reaction Ru(dmbd)(CO)3* → Ru(CO)3* + dmbd* on Ru(0001) precovered with 7.5 H per nm², 1.59 nm² cell, dmbd: 2,3-dimethylbutadiene | rev-vdW-DF2 (remark: this method missed its lab check on clean surfaces' barriers; the clean surface's value is doubtful; DFT didn't follow the whole path) | change in transition-state energy from the clean surface, with both energies relative to the gas: 0.35 eV
NH₃* dissociation to NH₂* + H* on C₆H₆/Mo(110) with 1.1 C₆H₆ species/nm², 1.75 nm² cell | rev-vdW-DF2 (remark: this method missed its lab check on clean surfaces' barriers; the clean surface's cell may differ in width) | change in transition-state energy from the clean surface, with both energies relative to the gas: 0.10 eV
reaction Rh(C2H4)2(Cp)* → Rh(C2H4)(Cp)* + C2H4* on Rh(111) precovered with 5.7 NH per nm², 1.57 nm² cell | rev-vdW-DF2 (remark: this method missed its lab check on clean surfaces' barriers; it binds differently on the clean surface) | change in transition-state energy from the clean surface, with both energies relative to the gas: 0.60 eV